Measurements on unstrained Bi2O3 (β, tetragonal, P-421c) find a band gap of 2.58 eV. epsilon-Bi2O3 (space group Pccn) (+2% uniaxial strain along [100], other dimensions held) was studied in optB88-vdW, where its computed direct gap Eg,dir equals 2.253 eV.

Within r2SCAN+rVV10, Bi2 Cd1 O4 (space group C2/m) (remark: doubtful) is found to have a conduction-band effective mass of 0.68 m₀.

Al1 Au6 (space group R3̄) (under an applied pressure of 5 GPa) was studied in PET-MAD-S 1.6 (machine-learned potential), where its volume equals 16.7 A^3/atom.

Cr2 Ru1 (space group Fd3̄m) (under an applied pressure of 4.5 GPa) was studied in LDA, where its volume equals 11.5 A^3/atom.